Calculated properties

tetragonal Ca<sub>3</sub>Ga<sub>2</sub>O<sub>6</sub> (#139), uniaxial [100] strain of +2%, laterally clamped by TASK -> median photon energy of the optical transitions 10.47 eV
O3-NaO<sub>2</sub>Sc (#166), [0001]–[1-100] shear strain: +6.75% by TPSS -> median photon energy of the optical transitions 8.149 eV, strain energy 8.951 meV atom⁻¹, shear stress σ<sub>s</sub> 3.679 GPa
trigonal Mg<sub>2</sub>PbSe<sub>2</sub>SnTe<sub>2</sub> (#156), -3% biaxial strain in (0001), no Poisson relaxation by HSE06+BSE -> median photon energy of the optical transitions 3.838 eV
Pb3CdSe4 (Amm2), at 4 GPa by G0W0+BSE -> median photon energy of the optical transitions 2.925 eV
tetragonal AgBaO<sub>4</sub>P (#113) by HSE06 hybrid DFT -> median photon energy of the optical transitions 12.64 eV, total energy with respect to the I-4-ordered phase 62.93 meV atom⁻¹
SO2 (P42/mbc) by r2SCAN+D3(BJ) -> median photon energy of the optical transitions 9.175 eV
monoclinic Li<sub>2</sub>MgS<sub>4</sub>Si (#5) by HSE06 hybrid DFT -> median photon energy of the optical transitions 8.150 eV
HfZrO6 (Pm) by r2SCAN+D3(BJ) -> median photon energy of the optical transitions 9.559 eV